DFT results

[r²SCAN] Ca2HfIr3 (P63/mmc), substitutional W on the Hf site, 25% W: cell parameter a = 5.676 angstrom, c = 8.135 angstrom, mean dopant-site bond length (CN = 6) = 2.590 angstrom, relative change in mean atomic volume = -1.446 %
[LDA] Zr3Se2Te4 (P-3m1): average DOS within approximately ±0.4 eV of the Fermi level = 0.317 states/eV per atom